tetragonal HfZr3W4Ag4 (I4mm, No. 107) by r2SCAN+SOC (remark: doubtful: it includes the strain energy of another functional's geometry) → energy of mixing ΔE_mix (reference states: HfWAg and ZrWAg, both in space group P4/nmm) 5.541 meV/atom